- BaSrAl2As2 (space group Pm, no. 6), neutral Sr monovacancy, simulation box of 24 atoms: GGA-PBEsol computed gap between the highest occupied and lowest unoccupied levels 0.000 eV
- InAl6P5As2 (space group Imm2), Ge substituting for P (site 2 of 5), 20% Ge: GGA-PBEsol computed gap between the highest occupied and lowest unoccupied levels 0.000 eV, computed max. energy gap near EF 0.225 eV
- ordered Si0.5Ge0.5 (space group P1, no. 1), neutral Ge monovacancy (next to 1 Ge and 3 Si), simulation box of 36 atoms: GGA-PBEsol (remark: doubtful: the moment doesn't fit the electron count, so bands are partly filled on this k-mesh) computed gap between the highest occupied and lowest unoccupied levels 0.000 eV
- ordered W0.25Mo0.75S2 (space group P-6m2, no. 187), Re-for-Mo substitution (site 2 of 2), 16.7% Re-doped: PBE+D3(BJ) computed gap between the highest occupied and lowest unoccupied levels 0.000 eV
- PbSn4Te5 (space group I4/mmm, no. 139): SCAN computed gap between the highest occupied and lowest unoccupied levels 0.126 eV
- MgZnO2 (space group P3m1), Cu substituting for Mg, 1 in 9: r2SCAN0 computed gap between the highest occupied and lowest unoccupied levels 4.439 eV, net spin magnetic moment per cell 1 μ_B, maximum local spin moment 0.825 μ_B
- In4N2PAs (space group I-42m, no. 121), neutral As antisite on the P site, simulation box of 32 atoms: r²SCAN computed gap between the highest occupied and lowest unoccupied levels 0.000 eV
- SnGe7 (space group P3m1): GGA-PBEsol computed gap between the highest occupied and lowest unoccupied levels 0.000 eV